Relaxed structures from a DFT study of these cases:
- H2O adsorbed on a full inhibitor layer of octylphosphonic acid (bound by OctPO3H2 → PC8H18O3* + ½ H2; 5.4 per nm²) on bare W(110)
- the reaction C8H18O3P* + H2O → OctPO3H2 + OH* at a full inhibitor layer of octylphosphonic acid (bound by OctPO3H2 → PC8H18O3* + ½ H2; 5.4 per nm²) on bare W(110)

They can include metastable forms and reference structures, such as a clean host or a free molecule. Learned potentials proposed many of the starting structures, and made any amorphous part.

A slab (C64H144O24P8W84), relaxed in r2SCAN+rVV10 with the first 42 atoms held:
324
Lattice="12.9382 0 0 -5.9863 11.47 0 0 0 37.5" pbc="T T F"
W 3.862 0.273 6
W 11.586 0.819 6
W 6.373 1.365 6
W 1.159 1.912 6
W 8.883 2.458 6
W 3.669 3.004 6
W -1.545 3.55 6
W 6.179 4.096 6
W 0.965 4.643 6
W 8.69 5.189 6
W 3.476 5.735 6
W -1.738 6.281 6
W 5.986 6.827 6
W 0.772 7.374 6
W 8.497 7.92 6
W 3.283 8.466 6
W -1.931 9.012 6
W 5.793 9.558 6
W 0.579 10.104 6
W -4.635 10.651 6
W 3.09 11.197 6
W 0 0 8.235
W 7.724 0.546 8.235
W 2.51 1.092 8.235
W 10.235 1.639 8.235
W 5.021 2.185 8.235
W -0.193 2.731 8.235
W 7.531 3.277 8.235
W 2.317 3.823 8.235
W 10.042 4.37 8.235
W 4.828 4.916 8.235
W -0.386 5.462 8.235
W 7.338 6.008 8.235
W 2.124 6.554 8.235
W -3.09 7.101 8.235
W 4.635 7.647 8.235
W -0.579 8.193 8.235
W 7.145 8.739 8.235
W 1.931 9.285 8.235
W -3.283 9.832 8.235
W 4.441 10.378 8.235
W -0.772 10.924 8.235
W 3.855 0.265 10.481
W 11.593 0.825 10.471
W 6.366 1.36 10.474
W 1.159 1.912 10.488
W 8.882 2.458 10.463
W 3.665 3 10.454
W -1.544 3.553 10.453
W 6.18 4.093 10.456
W 0.966 4.644 10.458
W 8.688 5.191 10.468
W 3.473 5.75 10.473
W -1.743 6.288 10.471
W 5.983 6.82 10.462
W 0.783 7.374 10.473
W 8.491 7.922 10.467
W 3.29 8.47 10.466
W -1.938 9.009 10.48
W 5.796 9.563 10.473
W 0.57 10.095 10.461
W -4.619 10.669 10.468
W 3.092 11.192 10.46
W 7.702 0.533 12.621
W 10.222 1.662 12.611
W 2.346 3.88 12.639
W 10.057 4.357 12.641
W 4.84 4.888 12.597
W -0.379 5.466 12.602
W 7.15 8.743 12.555
W 1.931 9.283 12.627
W 12.924 0.007 12.694
W 2.486 1.116 12.7
W 5.046 2.164 12.681
W -0.179 2.742 12.693
W 7.555 3.281 12.658
W 7.329 6.019 12.7
W 2.136 6.593 12.69
W -3.101 7.065 12.685
W 4.672 7.643 12.678
W -0.573 8.192 12.669
W -3.32 9.833 12.732
W 4.433 10.385 12.686
W -0.81 10.866 12.676
O 12.811 0.016 14.798
O 5.314 2.009 14.75
O 0.072 2.837 14.792
O 7.73 3.232 14.76
O 2.371 3.959 14.795
O -2.938 6.855 14.798
O -0.685 7.955 14.84
O 1.993 9.435 14.833
O -3.629 9.604 14.831
O 4.414 10.613 14.819
O -0.709 10.957 14.835
O 7.515 0.507 14.913
O 2.272 1.45 14.869
O 9.888 1.755 14.922
O 10.103 4.199 14.917
O 4.827 4.874 14.885
O -0.629 5.495 14.88
O 7.076 6.004 14.884
O 4.928 7.439 14.868
H 9.291 0.981 15.04
H -1.082 4.636 15.06
H 3.862 4.702 15.103
H 1.825 10.405 15.072
O 2.182 6.977 15.196
P 6.018 0.769 15.287
P 1.535 2.758 15.269
P 9.123 3.135 15.336
P 5.651 6.169 15.346
P -1.524 6.773 15.316
H 5.746 8.625 15.453
P 5.736 10.775 15.565
H 2.177 0.489 15.871
P 2.041 8.269 15.923
H -1.315 10.171 15.875
O 6.23 9.335 15.984
H -0.013 8.454 16.097
P -3.374 9.872 16.283
O -1.853 9.739 16.637
O -3.823 11.301 16.691
O 0.737 8.495 16.768
H 11.572 1.242 16.869
H 4.227 8.554 16.865
C 11.437 0.185 17.117
C 5.861 0.961 17.066
C 1.413 2.865 17.056
C 8.852 2.948 17.103
C 5.509 6.264 17.136
C -1.617 6.669 17.109
H 4.785 0.86 17.246
H 8.662 1.876 17.234
H 0.968 3.854 17.212
H -3.974 7.765 17.232
C 3.214 8.757 17.188
H 3.108 9.847 17.214
H 6.095 2.014 17.252
H 7.897 3.441 17.288
H -2.579 6.184 17.295
H 4.433 6.181 17.328
H 10.384 0.055 17.39
H 0.669 2.13 17.38
H 3.513 3.272 17.435
H 5.78 7.299 17.371
H -1.733 7.706 17.42
H 0.467 6.19 17.547
C -4.129 8.807 17.517
H 7.737 8.988 17.5
H 0.404 10.485 17.846
H 7.705 0.179 17.895
H 2.969 1.676 17.93
C 2.679 2.728 17.896
H 10.882 3.08 17.872
H 6.013 4.301 17.913
H 7.353 5.453 17.9
C 6.622 0.065 18.034
H -0.679 4.941 18.017
C -0.526 6.023 17.97
H -5.537 11.346 17.951
C 9.871 3.417 18.128
H 9.901 4.51 18.14
C 6.278 5.35 18.084
C 6.363 11.238 18.266
H 6.214 10.175 18.48
H 3.043 7.118 18.609
C 2.932 8.209 18.588
H -2.424 9.063 18.815
H 1.895 8.417 18.862
C -3.51 9.17 18.871
H -3.682 10.237 19.05
H -0.751 1.634 19.332
C 2.426 3.241 19.309
H 2.352 4.335 19.287
H -0.43 7.706 19.286
H 4.906 8.647 19.331
C -0.619 6.627 19.372
C 6.243 0.431 19.462
C 12.135 0.56 19.546
H 9.568 1.818 19.529
C 9.475 2.911 19.51
C 5.947 5.763 19.519
H 5.164 0.268 19.584
H 6.401 1.509 19.611
H 1.44 2.886 19.643
H 6.096 6.847 19.597
C 3.864 8.847 19.608
H 3.746 9.937 19.553
H 8.411 3.119 19.668
H 4.876 5.596 19.697
H -1.658 6.536 19.719
H 11.128 0.374 19.942
H 4.465 3.113 20.01
H -3.822 7.325 19.964
C -3.983 8.403 20.097
H 1.229 0.449 20.233
H 1.345 6.208 20.164
C 3.46 2.819 20.341
H 7.877 8.54 20.255
H 3.476 1.723 20.412
H 7.819 5.237 20.444
C 0.296 6.048 20.441
H 0.851 10.064 20.419
H -1.594 3.36 20.487
H 0.158 4.962 20.508
H 2.078 11.324 20.459
C 0.226 0.202 20.607
C 6.747 5.11 20.638
C 0.998 11.145 20.551
C 10.271 3.512 20.657
H 6.561 4.029 20.668
H 10.122 4.601 20.676
H 7.171 10.586 20.76
C 3.629 8.393 21.04
H 3.806 7.312 21.118
H -2.125 8.766 21.095
H 2.577 8.552 21.309
C -3.194 8.915 21.299
H -3.333 10.002 21.364
H 3.211 4.511 21.64
C 3.168 3.415 21.71
H 0.146 7.77 21.719
H 5.573 8.996 21.741
H 0.046 1.98 21.801
C 0.026 6.68 21.801
C 6.518 0.095 21.938
C -0.001 0.892 21.94
H 6.551 6.82 21.915
H 6.607 1.186 22.027
H 10.049 1.838 21.983
C 9.88 2.922 22.004
H 2.132 3.18 21.988
C 6.403 5.734 21.988
C 4.521 9.129 22.031
H 4.325 10.208 21.953
H -0.54 11.342 22.039
H -1.027 6.516 22.067
H 8.801 3.053 22.154
H 5.333 5.591 22.189
H 11.921 0.675 22.293
H 5.138 3.15 22.537
H -3.367 7.214 22.615
C -3.519 8.302 22.65
H 2.013 0.688 22.675
H 1.962 6.367 22.696
C 4.098 2.945 22.818
H 4.028 1.854 22.922
C 0.909 6.17 22.932
H 8.357 8.454 22.885
C 0.99 0.469 23.012
H -1.226 3.412 23.024
H 0.814 5.079 23.011
H 8.282 5.327 22.951
H 1.213 9.82 22.998
H 2.359 11.15 22.995
H -5.047 10.85 23.137
C 1.289 10.912 23.082
C 10.632 3.527 23.181
H 10.448 4.611 23.217
C 7.212 5.213 23.166
H 7.043 4.136 23.291
C 4.341 8.687 23.476
H -1.597 8.763 23.489
H 4.575 7.619 23.561
H 3.288 8.794 23.765
C -2.654 8.905 23.751
H -2.813 9.99 23.779
H 3.87 4.693 24.041
H 6.26 9.403 24.131
H 0.836 2.227 24.23
C 3.793 3.605 24.156
H 0.62 7.897 24.171
C 0.563 6.806 24.273
H 7.049 7.011 24.32
C 0.744 1.141 24.354
H 2.748 3.41 24.421
C 5.211 9.476 24.447
H 4.951 10.54 24.372
H 6.818 0.977 24.508
H 10.423 1.826 24.474
C 10.248 2.909 24.518
C 6.884 5.937 24.467
H -0.483 6.581 24.515
H -0.273 11.087 24.545
C 0.787 11.353 24.45
H -0.293 0.96 24.661
H 9.171 3.034 24.675
H 5.816 5.822 24.684
H 5.752 3.313 25.03
H 2.733 0.796 25.137
H -2.747 7.239 25.098
C -2.907 8.323 25.133
H 2.509 6.603 25.208
C 4.704 3.138 25.281
C 1.691 0.655 25.439
C 1.464 6.353 25.412
H -3.962 8.461 25.401
H 4.59 2.066 25.461
H 8.771 5.544 25.45
H 2.63 11.042 25.544
H -0.847 3.342 25.574
H 1.405 5.27 25.552
H 1.541 9.655 25.571
C 1.578 10.748 25.6
H -4.44 11.058 25.629
C 11.017 3.508 25.688
H -2.08 4.588 25.748
C 7.703 5.455 25.655
H 7.499 4.407 25.882
C 5.077 9.01 25.89
H 5.385 7.967 25.992
H -0.959 8.778 25.965
H 4.493 3.659 26.217
C -2.014 8.937 26.203
H 4.041 9.083 26.23
H -2.175 10.015 26.275
H 1.543 1.187 26.381
H 1.186 6.826 26.357
H 10.71 3.074 26.641
H 7.488 6.038 26.553
H 5.693 9.608 26.565
H 1.192 11.067 26.57
H -2.203 8.503 27.186

A slab (C56H127O22P7W84), relaxed in r2SCAN+rVV10 with the first 42 atoms held:
296
Lattice="12.9382 0 0 -5.9863 11.47 0 0 0 37.5" pbc="T T F"
W 3.862 0.273 6
W 11.586 0.819 6
W 6.373 1.365 6
W 1.159 1.912 6
W 8.883 2.458 6
W 3.669 3.004 6
W -1.545 3.55 6
W 6.179 4.096 6
W 0.965 4.643 6
W 8.69 5.189 6
W 3.476 5.735 6
W -1.738 6.281 6
W 5.986 6.827 6
W 0.772 7.374 6
W 8.497 7.92 6
W 3.283 8.466 6
W -1.931 9.012 6
W 5.793 9.558 6
W 0.579 10.104 6
W -4.635 10.651 6
W 3.09 11.197 6
W 0 0 8.235
W 7.724 0.546 8.235
W 2.51 1.092 8.235
W 10.235 1.639 8.235
W 5.021 2.185 8.235
W -0.193 2.731 8.235
W 7.531 3.277 8.235
W 2.317 3.823 8.235
W 10.042 4.37 8.235
W 4.828 4.916 8.235
W -0.386 5.462 8.235
W 7.338 6.008 8.235
W 2.124 6.554 8.235
W -3.09 7.101 8.235
W 4.635 7.647 8.235
W -0.579 8.193 8.235
W 7.145 8.739 8.235
W 1.931 9.285 8.235
W -3.283 9.832 8.235
W 4.441 10.378 8.235
W -0.772 10.924 8.235
W 3.861 0.267 10.487
W 11.585 0.822 10.482
W 6.366 1.371 10.488
W 1.157 1.909 10.497
W 8.875 2.461 10.477
W 3.661 2.988 10.459
W -1.55 3.548 10.456
W 6.167 4.09 10.464
W 0.97 4.639 10.464
W 8.675 5.188 10.477
W 3.47 5.718 10.454
W -1.734 6.282 10.459
W 5.991 6.835 10.46
W 0.782 7.367 10.467
W 8.503 7.934 10.468
W 3.291 8.465 10.461
W -1.93 9.015 10.473
W 5.804 9.585 10.454
W 0.576 10.102 10.459
W -4.622 10.661 10.477
W 3.09 11.2 10.456
W 4.623 7.643 12.547
W 7.709 0.545 12.632
W 10.208 1.654 12.628
W 10.048 4.352 12.641
W 4.832 4.935 12.586
W -0.374 5.452 12.594
W -3.035 7.063 12.615
W 7.173 8.727 12.608
W 1.933 9.289 12.603
W 2.485 1.1 12.703
W 5.05 2.195 12.712
W -0.196 2.716 12.692
W 7.539 3.333 12.711
W 2.357 3.885 12.684
W 7.277 6.04 12.663
W 2.139 6.577 12.723
W -0.553 8.191 12.662
W -3.291 9.829 12.744
W 4.438 10.366 12.687
W -0.798 10.868 12.675
W 6.945 11.427 12.716
O 7.301 7.465 14.409
O 5.326 1.995 14.789
O 0.011 2.738 14.791
O 7.732 3.302 14.81
O 2.279 3.89 14.759
O -2.921 6.866 14.779
H 8.207 7.502 14.761
O 2.02 9.353 14.825
O 4.426 10.538 14.81
O -0.686 10.942 14.846
O 6.847 11.333 14.814
O 7.536 0.499 14.885
O 2.234 1.381 14.857
O 10.123 4.209 14.92
O -0.629 5.479 14.854
O 2.105 6.869 14.928
O -0.648 7.948 14.857
O -3.489 9.62 14.859
H -1.104 4.63 15.039
H 9.116 1.061 15.101
O 9.815 1.766 15.051
H 1.898 10.3 15.124
P 6.044 0.752 15.298
P 1.482 2.689 15.258
P -1.503 6.768 15.3
H 6.56 8.516 15.328
P 9.123 3.188 15.398
P 5.748 10.611 15.571
P 2.118 8.085 15.79
H 2.249 0.468 15.895
H -1.204 10.124 15.936
O 6.215 9.178 16.019
H 0.111 8.357 16.186
P -3.249 9.867 16.321
H 4.395 7.879 16.353
O -1.736 9.702 16.708
O -3.681 11.294 16.739
O 0.918 8.296 16.779
H 11.544 1.051 16.882
C 3.506 8.216 16.885
C 1.445 2.773 17.048
H -3.92 7.721 17.033
C 5.983 0.87 17.091
C -1.591 6.615 17.088
H 3.635 9.289 17.057
C 5.453 11.461 17.135
C 8.809 3.179 17.171
H 3.452 3.552 17.223
H 6.142 1.927 17.326
H 8.329 2.209 17.338
H 0.887 3.686 17.272
H 8.02 3.925 17.316
H -2.559 6.146 17.278
H 4.945 0.654 17.361
H 0.856 1.93 17.422
H -1.677 7.642 17.439
C -4.07 8.728 17.428
H 7.801 8.925 17.366
H 4.405 11.311 17.421
H 0.489 6.065 17.47
H 3.298 1.844 17.595
H 7.963 0.183 17.654
C 2.815 2.814 17.72
H 0.753 10.396 17.66
H 10.811 2.803 17.927
H -0.679 4.832 17.905
C -0.501 5.911 17.902
H -5.512 11.17 17.914
C 0.928 11.445 17.905
H 3.453 6.425 18.111
C 9.918 3.377 18.194
H 10.217 4.427 18.208
C 3.337 7.508 18.234
C 6.397 11.069 18.265
H 6.255 10.013 18.51
H 2.329 7.681 18.621
H 5.366 7.864 18.877
C -3.576 8.846 18.871
H -2.486 8.78 18.913
C 2.685 3.136 19.203
C 4.347 8.056 19.235
H -0.604 1.492 19.288
H 2.349 4.172 19.316
C -0.557 6.456 19.327
H -0.342 7.533 19.288
H 4.236 9.148 19.263
H -3.829 9.838 19.255
C 6.681 0.19 19.394
H 9.026 6.785 19.405
C 12.226 0.427 19.532
H 4.786 3.489 19.549
H 6.789 1.258 19.627
H 9.285 1.892 19.615
H 1.891 2.514 19.639
C 9.443 2.978 19.589
H -0.351 11.411 19.617
H -1.59 6.372 19.689
H 8.458 3.43 19.775
H 7.67 7.841 19.754
C 8.766 7.784 19.785
H 11.216 0.307 19.95
H 4.248 1.87 19.958
C 3.96 2.927 20.007
H 1.329 0.17 20.12
H 1.412 5.963 20.051
H 1.475 9.786 20.13
H 2.651 11.093 20.121
H 0.214 4.715 20.342
C 0.367 5.801 20.341
C 1.596 10.86 20.325
H -1.535 3.026 20.482
C 0.334 0.038 20.566
C 10.393 3.385 20.705
H 10.464 4.48 20.74
H 4.426 6.455 20.682
C 4.18 7.524 20.65
H 7.191 10.437 20.786
H 3.126 7.607 20.946
C -3.687 7.93 21.221
H -2.589 7.937 21.232
H 6.09 8.238 21.346
C 3.799 3.349 21.461
H 3.597 4.426 21.505
H 0.399 1.894 21.647
H -3.994 8.912 21.603
H 4.763 9.347 21.62
C 0.139 6.345 21.746
H 0.25 7.439 21.734
C 5.037 8.285 21.654
H 9.068 5.861 21.803
C 1.271 11.169 21.781
C 0.279 0.824 21.865
H 7.371 0.778 21.946
H 2.906 2.864 21.878
H 5.908 3.446 21.899
H 9.966 1.757 22.041
H -0.903 6.153 22.037
H 0.209 10.951 21.955
C 9.969 2.856 22.069
H 7.646 6.827 22.137
C 8.744 6.847 22.162
H 12.227 0.714 22.327
C 4.996 3.022 22.342
H 8.93 3.152 22.273
H 2.339 0.476 22.376
H 5.147 1.935 22.358
H 2.11 5.994 22.538
H 2.018 9.341 22.649
H 3.162 10.673 22.69
H 0.998 4.662 22.778
C 1.069 5.758 22.796
C 2.1 10.424 22.815
C 1.353 0.39 22.854
H -1.026 3.145 22.954
H 5.211 6.722 23.12
C 4.908 7.777 23.082
H -4.765 10.795 23.086
C 10.862 3.333 23.206
H -2.168 4.423 23.306
H 3.852 7.8 23.382
H -2.636 6.978 23.647
C 9.207 7.044 23.599
C 4.845 3.533 23.769
H 4.759 4.625 23.752
H 6.788 8.538 23.784
H 1.474 2.254 23.914
H -3.981 8.063 23.921
H 5.443 9.629 24.028
C 1.349 1.189 24.148
C 5.734 8.573 24.083
H 3.899 3.167 24.184
C 0.774 6.26 24.203
H 0.792 7.357 24.204
C 1.667 10.759 24.238
H 6.954 3.449 24.259
H 8.91 5.035 24.301
H 0.602 10.522 24.35
H 7.742 0.372 24.385
H 7.501 6.057 24.445
H 10.726 1.591 24.452
C 10.545 2.67 24.54
H -0.248 5.974 24.478
H 0.365 1.098 24.623
C 8.59 6.047 24.569
H 3.424 0.834 24.664
C 5.997 3.116 24.672
H 6.042 2.029 24.768
H 9.476 2.777 24.758
H 2.777 6.037 25.004
C 2.434 0.744 25.119
C 1.755 5.727 25.238
H 2.397 8.948 25.178
H 3.528 10.299 25.247
H 1.744 4.633 25.259
C 2.47 10.032 25.304
H -3.69 11.167 25.402
H -0.504 3.167 25.482
C 5.584 8.068 25.512
H 5.888 7.022 25.593
C -1.574 3.244 25.688
H 5.903 3.537 25.675
H -1.804 4.301 25.835
H 4.546 8.133 25.842
H 2.431 1.341 26.032
C 8.944 6.336 26.02
H 1.518 6.082 26.243
H -2.911 6.357 26.163
H 6.192 8.645 26.212
H 8.556 7.311 26.326
H 2.12 10.273 26.309
H 11.166 2.726 26.628
H 8.532 5.585 26.696

A slab (C56H127O22P7W84), relaxed in r2SCAN+rVV10 with the first 42 atoms held:
296
Lattice="12.9382 0 0 -5.9863 11.47 0 0 0 37.5" pbc="T T F"
W 3.862 0.273 6
W 11.586 0.819 6
W 6.373 1.366 6
W 1.159 1.912 6
W 8.883 2.458 6
W 3.669 3.004 6
W -1.545 3.55 6
W 6.18 4.096 6
W 0.966 4.643 6
W 8.69 5.189 6
W 3.476 5.735 6
W -1.738 6.281 6
W 5.986 6.827 6
W 0.772 7.374 6
W 8.497 7.92 6
W 3.283 8.466 6
W -1.931 9.012 6
W 5.793 9.558 6
W 0.579 10.104 6
W -4.635 10.651 6
W 3.09 11.197 6
W 0 0 8.235
W 7.724 0.546 8.235
W 2.51 1.092 8.235
W 10.235 1.639 8.235
W 5.021 2.185 8.235
W -0.193 2.731 8.235
W 7.531 3.277 8.235
W 2.317 3.823 8.235
W 10.042 4.37 8.235
W 4.828 4.916 8.235
W -0.386 5.462 8.235
W 7.338 6.008 8.235
W 2.124 6.554 8.235
W -3.09 7.1 8.235
W 4.635 7.647 8.235
W -0.579 8.193 8.235
W 7.145 8.739 8.235
W 1.931 9.285 8.235
W -3.283 9.832 8.235
W 4.442 10.378 8.235
W -0.772 10.924 8.235
W 3.861 0.267 10.486
W 11.585 0.822 10.482
W 6.366 1.371 10.487
W 1.157 1.909 10.497
W 8.875 2.461 10.476
W 3.661 2.988 10.458
W -1.55 3.549 10.456
W 6.167 4.09 10.463
W 0.97 4.639 10.464
W 8.675 5.188 10.477
W 3.47 5.718 10.454
W -1.734 6.282 10.459
W 5.991 6.835 10.459
W 0.782 7.367 10.466
W 8.503 7.934 10.468
W 3.291 8.465 10.461
W -1.93 9.014 10.472
W 5.804 9.585 10.454
W 0.576 10.102 10.458
W -4.622 10.661 10.477
W 3.091 11.201 10.456
W 4.623 7.642 12.547
W 7.709 0.544 12.631
W 10.208 1.654 12.628
W 10.048 4.352 12.641
W 4.832 4.936 12.586
W -0.373 5.452 12.594
W -3.035 7.063 12.615
W 7.173 8.727 12.608
W 1.933 9.289 12.602
W 2.485 1.1 12.703
W 5.05 2.194 12.711
W -0.196 2.716 12.693
W 7.539 3.333 12.71
W 2.357 3.885 12.684
W 7.277 6.04 12.663
W 2.139 6.578 12.722
W -0.553 8.191 12.661
W -3.291 9.829 12.743
W 4.439 10.366 12.687
W -0.798 10.868 12.674
W 6.944 11.427 12.717
O 7.3 7.465 14.409
O 5.326 1.995 14.787
O 0.012 2.739 14.792
O 7.73 3.3 14.809
O 2.28 3.89 14.758
O -2.92 6.866 14.781
H 8.206 7.501 14.761
O 2.018 9.355 14.821
O 4.426 10.54 14.812
O -0.686 10.942 14.844
O 6.846 11.337 14.815
O 7.536 0.499 14.885
O 2.233 1.381 14.858
O 10.122 4.209 14.92
O -0.628 5.48 14.855
O 2.102 6.87 14.928
O -0.648 7.949 14.855
O -3.488 9.617 14.859
O 9.817 1.766 15.046
H -1.103 4.63 15.04
H 9.121 1.059 15.098
H 1.895 10.303 15.12
P 6.044 0.752 15.296
P 1.483 2.69 15.259
P -1.502 6.769 15.301
H 6.558 8.52 15.331
P 9.122 3.186 15.395
P 5.748 10.615 15.573
P 2.116 8.088 15.788
H 2.25 0.467 15.894
H -1.203 10.126 15.935
O 6.216 9.182 16.022
H 0.11 8.362 16.184
P -3.246 9.866 16.321
H 4.389 7.859 16.355
O -1.734 9.702 16.707
O -3.68 11.292 16.737
O 0.917 8.301 16.777
H 11.53 1.055 16.881
C 3.506 8.223 16.878
C 1.452 2.783 17.049
H -3.916 7.719 17.035
H 3.652 9.298 17.02
C 5.982 0.872 17.088
C -1.586 6.619 17.089
C 5.453 11.465 17.138
C 8.813 3.169 17.169
H 3.489 3.489 17.19
H 6.149 1.929 17.32
H 8.351 2.191 17.339
H 0.916 3.711 17.267
H 8.015 3.903 17.32
H -2.553 6.147 17.282
H 4.941 0.667 17.356
H 0.843 1.958 17.431
H -1.675 7.646 17.439
C -4.066 8.726 17.43
H 7.804 8.923 17.368
H 4.409 11.303 17.432
H 0.495 6.064 17.455
H 3.267 1.804 17.628
H 7.955 0.167 17.653
C 2.824 2.796 17.717
H 0.73 10.394 17.673
H 10.831 2.832 17.905
H -0.673 4.842 17.919
C -0.49 5.92 17.901
H -5.502 11.195 17.895
C 0.917 11.444 17.908
C 9.928 3.386 18.183
H 10.205 4.442 18.197
H 3.432 6.472 18.159
C 3.331 7.559 18.248
C 6.414 11.087 18.259
H 6.286 10.03 18.51
H 2.327 7.759 18.632
H 5.367 7.903 18.873
C -3.574 8.846 18.874
H -2.483 8.788 18.918
C 2.719 3.18 19.187
C 4.352 8.125 19.227
H 4.26 9.22 19.214
H -0.61 1.513 19.277
H 2.45 4.238 19.265
C -0.524 6.482 19.32
H -0.311 7.558 19.265
H -3.835 9.835 19.259
C 6.677 0.21 19.394
H 9.06 6.782 19.414
C 12.254 0.447 19.527
H 4.843 3.394 19.501
H 6.801 1.28 19.612
H 9.346 1.886 19.611
H 1.889 2.626 19.648
C 9.478 2.975 19.582
H -0.359 11.45 19.622
H -1.552 6.403 19.701
H 7.679 7.812 19.737
H 8.486 3.404 19.781
C 8.775 7.776 19.785
H 1.379 0.243 20.049
H 11.261 0.301 19.975
H 4.194 1.84 19.988
C 3.983 2.917 19.991
H 1.457 5.995 20.01
H 2.639 11.088 20.118
H 1.436 9.805 20.167
H 0.264 4.754 20.344
C 0.418 5.84 20.324
C 1.581 10.881 20.335
H -1.488 3.077 20.443
C 0.404 0.087 20.529
C 10.434 3.407 20.685
H 10.476 4.503 20.719
H 4.399 6.578 20.734
C 4.186 7.653 20.662
H 7.296 10.484 20.751
H 3.138 7.78 20.967
C -3.704 7.936 21.229
H -2.607 7.972 21.258
H 6.127 8.331 21.297
C 3.874 3.414 21.426
H 3.768 4.506 21.422
H 4.843 9.495 21.545
H 0.451 1.942 21.616
C 5.083 8.426 21.621
H -4.043 8.909 21.607
C 0.224 6.404 21.726
H 0.341 7.497 21.696
C 0.378 0.867 21.833
H 5.99 3.314 21.83
H 9.072 5.86 21.793
C 1.276 11.232 21.786
H 7.383 0.846 21.917
H 2.946 3.03 21.871
H 10.075 1.768 22.027
H -0.812 6.222 22.043
H 0.216 11.024 21.982
C 10.049 2.867 22.055
H 7.642 6.809 22.143
H 2.471 0.595 22.241
C 8.74 6.84 22.162
H 12.353 0.72 22.339
C 5.046 3.02 22.312
H 9.008 3.137 22.279
H 5.082 1.926 22.398
H 2.21 6.051 22.477
H 3.184 10.721 22.648
H 1.996 9.429 22.724
C 1.514 0.465 22.765
H 1.096 4.729 22.76
C 1.175 5.825 22.763
C 2.12 10.516 22.827
H -0.936 3.212 22.896
H -4.55 10.862 22.988
C 4.969 7.987 23.072
C 10.953 3.367 23.174
H 5.233 6.924 23.153
H -2.107 4.453 23.281
H 3.924 8.065 23.4
H 5.034 4.731 23.608
H -2.634 6.967 23.64
C 9.208 7.024 23.599
C 4.981 3.64 23.702
H 6.894 8.727 23.659
H 1.612 2.317 23.848
H -3.986 8.037 23.938
H 5.586 9.858 23.928
C 5.857 8.797 24.007
C 1.547 1.244 24.071
H 4.003 3.426 24.147
H 7.069 3.303 24.177
C 0.916 6.344 24.171
H 0.944 7.441 24.159
C 1.757 10.944 24.244
H 7.878 0.559 24.327
H 8.931 5.003 24.273
H 3.663 0.965 24.447
H 10.9 1.617 24.415
H 7.517 6.015 24.45
H 0.689 10.758 24.411
C 10.691 2.69 24.513
H -0.102 6.07 24.473
H 0.599 1.101 24.602
C 6.084 3.142 24.625
C 8.608 6.009 24.561
H 5.98 2.071 24.813
H 9.625 2.765 24.762
H 2.937 6.107 24.921
C 2.709 0.833 24.966
H 1.893 4.72 25.224
C 1.918 5.813 25.187
H 3.64 10.467 25.199
H -3.356 11.249 25.245
H 2.456 9.161 25.262
C 2.577 10.247 25.318
H -0.346 3.233 25.402
C 5.767 8.346 25.458
C -1.412 3.284 25.639
H 6.07 3.655 25.589
H 6.063 7.299 25.561
H -1.663 4.336 25.791
H 4.746 8.435 25.834
H 2.745 1.422 25.884
C 8.979 6.277 26.012
H -2.874 6.308 26.14
H 6.415 8.94 26.107
H 1.712 6.185 26.193
H 8.586 7.242 26.342
H 2.281 10.562 26.32
H 11.368 2.764 26.585
H 8.586 5.509 26.68
